Computed values

r2SCAN+rVV10 gives a free-standing (001) film of 2 cation layers cut from monoclinic (P21/c) ZrO2 (bare) (remark: this method missed its lab check; it may have no barrier to the lower form; only metastable) an interlayer relaxation between cation layers 1 and 2 relative to the bulk (numbered from the surface, averaged over both faces) of 0.7 %. r2SCAN+rVV10 gives initially pristine wurtzite ZnO(10-10) with HF adsorbed at 6.0 nm⁻² (1.34 nm² cell) (remark: a rebuilt layer, which a real surface needn't reach) a ⟨q_Bader⟩ before modification, surface Zn sites taking up 1 added F of 1.27 e, a post-modification mean Bader charge of surface Zn bound to 1 added F of 1.34 e, a dbb(Zn–O), mean over intact back bonds, before modification, surface Zn bonded to 1 added F of 1.946 Å and an average length of the unbroken Zn–O back bonds after surface modification, for surface Zn atoms with 1 added F attached of 1.958 Å. r2SCAN-D4/SMD//B3LYP-D4 predicts that H₂O + Ge(OH)(GeH₃)₂(SiH₃) → GeH₄ + Ge(OH)₂(GeH₃)(SiH₃) (in water) (undissociated molecules at 1 mol/L in pure water, no explicit solvent) (remark: checked against only a few measurements) has a ΔrG(25 °C) of -10.1 kJ mol⁻¹. PBEsol gives polar orthorhombic (Pca21) HfO2 with La on 3.12% of the cation sites, Gd on 3.12% of the cation sites and compensating vacancies on 1.56% of the O sites (stress-free, one quasi-random Hf30LaGdO63 cell, uniform polarization reversal with the polar and spacer layers swapping roles) (remark: not checked against measurements; another path to the same state is lower) an energy barrier for polarization reversal of 88.5 meV per formula unit. optB88-vdW//rev-vdW-DF2 predicts that the reaction Ru(acac)2(CO)2* → Ru(acac)(CO)2* + acac* on Ru(0001) precovered with 7.5 H per nm² (1.59 nm² cell, acac: acetylacetonate) (remark: the same calculation in rev-vdW-DF2 missed its lab check on clean surfaces' barriers; any barrier to entering the layer is left out; the saddle is mainly another motion than the bond's breaking) has a TS energy vs. gas-phase reactant of -1.83 eV. ωB97M-V//ωB97X-D3(BJ) predicts that the Pd⁺ + PF₃ dissociation channel of gaseous Pd(PF₃)⁺ (remark: not checked against measurements) has a dissociation energy at 0 K of 1.59 eV. HISS + transition-state theory with r2SCAN prefactors gives H at an interstitial site in a-In₂O₃ (180-atom sample no. 6) (remark: a learned potential made the glass; the activation energy is too high, to judge by measurements; the highest saddle's energy is only estimated) a log D (base 10, D in cm²/s) for the +1 charge state at 100 °C of -20.2, a log D (base 10, D in cm²/s) for the +1 charge state at 200 °C of -16.1, a log D (base 10, D in cm²/s) for the +1 charge state at 300 °C of -13.5 and a log D (base 10, D in cm²/s) for the +1 charge state at 400 °C of -11.6. r2SCAN molecular dynamics predicts that one impact of a neutral 25 eV Ar atom on initially bare Cu(111), after adding 9.1 Cl per nm² (incident along the normal, on a line that passes 0.30 Å from Cu 0.5 Å below the top and 1.30 Å from Cu 2.5 Å below the top, slab at 0 K, depths below the host's highest atom, negative above it) (remark: one trajectory, not a mean) has a projectile depth position (t = 40.9 fs) of -0.84 Å, a projectile depth position (t = 58.3 fs) of -1.40 Å, a projectile depth position (t = 76 fs) of -2.03 Å, a projectile depth position (t = 92.5 fs) of -2.66 Å, a projectile depth position (t = 108.9 fs) of -3.31 Å and a projectile depth position (t = 125.1 fs) of -3.96 Å.